DFT results

With HSE06-D3(BJ)//r2SCAN+rVV10, we obtain for the etch step (*N)SiF3 + HF(g) + H2O(g) → *NH + H2O(g) + SiF4(g) (HF breaking the last Si-N back bond, with H2O as the proton's relay; once the site has reacted with 2 HF) on amorphous Si3N4 with 4.3 NH2 and 4.3 NH per nm² (at the Si that starts bonded to F at 1.58, F at 1.58, F at 1.58 and N at 1.67 Å, whose 1.67 Å bond breaks, 1.16 nm² cell) (remark: its edge-sharing tetrahedra may be unusually reactive; one patch of a glass that a learned potential made; one site of one small amorphous model; the surface is metastable, as it has a lower form) a computed HOMO–LUMO gap of the thin slab after the step (including surface states, any gaseous product removed) of 4.25 eV, a highest occupied orbital energy ε_HOMO of the slab relative to E_vac (post-step, any volatile product removed) of -5.10 eV and a vacuum-referenced energy of the slab's lowest unoccupied state after reaction and desorption of any volatile product of -0.85 eV.

Calculations on the etch step (*O)SiF3 + HF(g) + HF(g) → *OH + HF(g) + SiF4(g) (HF breaking the last Si-O back bond, with a second HF as the proton's relay; once the site has reacted with 2 HF) on amorphous SiO2 surface bearing 1.4 free OH groups per square nanometer (reacting Si initially has nearest neighbors F at 1.56, 1.57 and 1.58 Å and O at 1.59 Å and loses its bond to the one at 1.59 Å, 1.45 nm² cell) with HSE06-D3(BJ)//r2SCAN+rVV10 (remark: one patch of a glass that a learned potential made; one site of one small amorphous model; the surface is metastable, as it has a lower form) yield a computed pre-reaction bandgap of the thin slab with surface states of 7.06 eV, a highest occupied orbital energy of the initial slab on the absolute vacuum scale of -9.25 eV, a slab LUMO energy vs. vacuum before the reaction step of -2.19 eV, a computed electronic gap of the thin slab model at the TS geometry, counting surface states of 7.08 eV, a computed HOMO–LUMO gap of the thin slab after the step (including surface states, any gaseous product removed) of 7.01 eV and a highest occupied orbital energy ε_HOMO of the slab relative to E_vac (post-step, any volatile product removed) of -8.75 eV.

With HSE06-D3(BJ)//r2SCAN+rVV10, we obtain for the etch step (*Si)SiF3 + F2(g) → *SiF + SiF4(g) (F2 breaking the last Si-Si back bond; once the site has reacted with 2 HF) on H-covered Si(110) with one adatom bound to each topmost Si (simulation box with 1.25 nm² in-plane area) (remark: its k-points omit Γ, so the gap may be too wide; may include the relief of strain in an etched pit) a computed HOMO–LUMO gap of the thin slab after the step (including surface states, any gaseous product removed) of 2.53 eV, a highest occupied orbital energy ε_HOMO of the slab relative to E_vac (post-step, any volatile product removed) of -5.64 eV and a vacuum-referenced energy of the slab's lowest unoccupied state after reaction and desorption of any volatile product of -3.12 eV.

With HSE06-D3(BJ)//r2SCAN+rVV10, we obtain for the reaction O-Zr(C5H5)(NMe2)2* + H2O → O-Zr(C5H5)(NMe2)(OH)* + HNMe2 (co-reactant's ligand exchange; following O-H* + ZrCp(NMe2)3 → O-Zr(C5H5)(NMe2)2* + HNMe2; the grafted Zr is bonded to one O and one OH of the surface) on amorphous HfO2 with 6.7 OH per nm² (1.19 nm² cell) (remark: one patch of a glass that a learned potential made) a computed pre-reaction bandgap of the thin slab with surface states included of 4.00 eV, a top of the slab's occupied states referenced to vacuum before the step of -5.15 eV, an energy of the slab's lowest unoccupied state relative to the vacuum level before reaction of -1.15 eV, a computed HOMO–LUMO gap of the thin slab after reaction (including surface states, any gaseous by-product removed) of 4.98 eV, a highest occupied orbital energy E_HOMO of the reacted slab (vacuum level at zero, any gaseous product desorbed) of -6.15 eV and an E_LUMO − E_vac of the slab after reaction, with any gaseous byproduct removed of -1.17 eV.

Calculations on the etch step (*Ge)2(*GeF)GeF + NH3(g) → (*Ge)2(*GeF)Ge(NH2) + HF(g) (NH3 replacing F) on F/Ge(100)-(2×1) with F-Ge-Ge-F dimers (simulation box with 1.28 nm² in-plane area) with r2SCAN+rVV10 (remark: its k-points omit Γ, so the gap may be too wide) yield a computed pre-reaction bandgap of the thin slab with surface states of 1.36 eV and a computed HOMO–LUMO gap of the thin slab after the step (including surface states, any gaseous product removed) of 1.34 eV.

Calculations on the reaction SbH3(g) → SbH2* + H* (dissociative adsorption; SbH2 goes to the Al atom and H to the As atom) at two bonded surface atoms (bare Al and bare As) on clean AlAs(110) surface (simulation box cross-sectional area: 1.36 nm2) with HSE06-D3(BJ)//r2SCAN+rVV10 (remark: its k-points omit Γ, so the gap may be too wide) yield a computed pre-reaction bandgap of the thin slab with surface states included of 2.20 eV, a top of the slab's occupied states referenced to vacuum before the step of -6.00 eV, an energy of the slab's lowest unoccupied state relative to the vacuum level before reaction of -3.80 eV, a computed E_gap (thin slab, incl. surface states, TS) of 2.10 eV and a computed thin-slab band gap including surface states with the products adsorbed of 2.22 eV.

Calculations on the etch step *LaBr2 + HBr(g) → *LaBr2-Br + H (on 1 O), where Br is shared with La (HBr splitting its H-Br bond; once the site has reacted with 2 HBr) on bare hexagonal La2O3(0001) (1.20 nm² cell) with HSE06-D3(BJ)//r2SCAN+rVV10 yield a computed pre-reaction bandgap of the thin slab with surface states of 5.03 eV, a highest occupied orbital energy of the initial slab on the absolute vacuum scale of -7.08 eV, a slab LUMO energy vs. vacuum before the reaction step of -2.05 eV and a computed band gap of the thin slab with adsorbed products, including surface states of 5.06 eV.

With HSE06-D3(BJ)//r2SCAN+rVV10, we obtain for the etch step (*Ge)2(*GeH)Si(OH) + HF(g) → (*Ge)(*GeH)SiF(OH) + *GeH (HF breaking the Si-Ge back bond) on Si0.5Ge0.5(100), with OH on each dimer's Si and H on its Ge, on alternate sides of the row (at the Si that starts bonded to O at 1.66, Ge at 2.38, Ge at 2.39 and Ge at 2.46 Å, whose 2.38 Å bond breaks, 1.22 nm² cell) (remark: its k-points omit Γ, so the gap may be too wide; one random arrangement of the alloy) a computed pre-reaction bandgap of the thin slab with surface states of 1.89 eV, a highest occupied orbital energy of the initial slab on the absolute vacuum scale of -4.99 eV, a slab LUMO energy vs. vacuum before the reaction step of -3.10 eV, a computed electronic gap of the thin slab model at the TS geometry, counting surface states of 1.96 eV and a computed band gap of the thin slab with adsorbed products, including surface states of 2.03 eV.

With r2SCAN+rVV10, we obtain for the reaction SiH(NMe2)3 → SiH(NMe2)2* + NMe2* (dissociative adsorption) on bare ZrO2(-111) (monoclinic) (simulation box cross-sectional area: 1.33 nm2) a computed pre-reaction bandgap of the thin slab with surface states included of 4.16 eV and a computed thin-slab band gap including surface states with the products adsorbed of 2.51 eV.

Calculations on the etch step (*N)(*O)2Si(NH2) + HF(g) → (*N)(*O)SiF(NH2) + *OH (HF breaking the Si-O back bond) on a-Si2N2O slab carrying 1.7 NH2, 3.4 OH and 3.4 NH per nm² of surface (Si center, neighbors before reaction O (1.63 Å), O (1.64 Å), N (1.71 Å) and N (1.72 Å), scission of the 1.63 Å bond, 1.18 nm² cell) with HSE06-D3(BJ)//r2SCAN+rVV10 (remark: one patch of a glass that a learned potential made; one site of one small amorphous model; the surface is metastable, as it has a lower form) yield a computed pre-reaction bandgap of the thin slab with surface states of 5.19 eV, a highest occupied orbital energy of the initial slab on the absolute vacuum scale of -6.25 eV and a slab LUMO energy vs. vacuum before the reaction step of -1.06 eV.

Calculations on the etch step *AlF + HCl(g) → *AlF-Cl + H (on 1 N), where Cl is shared with Al (HCl splitting its H-Cl bond) on AlN(0001), with three F for every four top Al atoms (at a site with one Al that starts bonded to F at 1.67, N at 1.91, N at 1.93 and N at 1.93 Å, 1.00 nm² cell) with HSE06-D3(BJ)//r2SCAN+rVV10 (remark: one edge is a state of the slab's back; the polar slab has an unscreened field) yield a computed pre-reaction bandgap of the thin slab with surface states of 3.94 eV, a highest occupied orbital energy of the initial slab on the absolute vacuum scale of -9.04 eV and a slab LUMO energy vs. vacuum before the reaction step of -5.10 eV.

Calculations on the etch step *YF + HF(g) → *YF-F + H (on 1 O) (HF splitting its H-F bond; once the site has reacted with 1 HF) on bare (111) surface of cubic bixbyite Y2O3 (simulation box with 1.94 nm² in-plane area) with HSE06-D3(BJ)//r2SCAN+rVV10 yield a computed pre-reaction bandgap of the thin slab with surface states of 4.37 eV, a highest occupied orbital energy of the initial slab on the absolute vacuum scale of -6.24 eV, a slab LUMO energy vs. vacuum before the reaction step of -1.86 eV and a computed band gap of the thin slab with adsorbed products, including surface states of 4.39 eV.

Calculations on the etch step *In + *OH + HBr(g) → *In-Br + H2O(g) (HBr turning OH into H2O) on hydroxylated bixbyite In2O3(111) with 3.4 bridging OH per nm² (simulation box with 1.78 nm² in-plane area) with r2SCAN+rVV10 yield a computed pre-reaction bandgap of the thin slab with surface states of 1.73 eV and a computed HOMO–LUMO gap of the thin slab after the step (including surface states, any gaseous product removed) of 1.72 eV.

With HSE06-D3(BJ)//r2SCAN+rVV10, we obtain for the etch step *InCl + HCl(g) → *InCl-Cl + H (on 1 O) (HCl splitting its H-Cl bond; once the site has reacted with 1 HCl) on pristine amorphous InGaZnO4 (initial-state bond distances from one In at the site to O: 1.96, 2.01, 2.13 and 2.22 Å, surface cell of 1.16 nm²) (remark: one patch of a glass that a learned potential made; the reference surface relaxed to a lower form; the saddle may be that of another motion; the site starts with other ligands than the equation's) a computed electronic gap of the thin slab model at the TS geometry, counting surface states of 2.94 eV.

With HSE06-D3(BJ)//r2SCAN+rVV10, we obtain for the etch step *GaF + *NH + HF(g) → *GaF-F + *NH-H (HF splitting its H-F bond over GaF and NH) on GaN(10-10) surface passivated with one fluorine atom on every top-layer gallium and one hydrogen atom on every top-layer nitrogen (simulation box with 0.99 nm² in-plane area) a computed pre-reaction bandgap of the thin slab with surface states of 3.85 eV, a highest occupied orbital energy of the initial slab on the absolute vacuum scale of -8.71 eV, a slab LUMO energy vs. vacuum before the reaction step of -4.86 eV, a computed electronic gap of the thin slab model at the TS geometry, counting surface states of 3.86 eV and a computed band gap of the thin slab with adsorbed products, including surface states of 3.86 eV.

Calculations on the reaction OH* + H2O2 → OOH* + H2O (surface group's replacement) on hydroxylated α-Al2O3(0001) with 15.3 bridging OH per nm² (simulation box cross-sectional area: 1.37 nm2) with HSE06-D3(BJ)//r2SCAN+rVV10 (remark: the product isn't quite the equation's) yield a computed HOMO–LUMO gap of the thin slab after reaction (including surface states, any gaseous by-product removed) of 5.23 eV, a highest occupied orbital energy E_HOMO of the reacted slab (vacuum level at zero, any gaseous product desorbed) of -6.19 eV and an E_LUMO − E_vac of the slab after reaction, with any gaseous byproduct removed of -0.97 eV.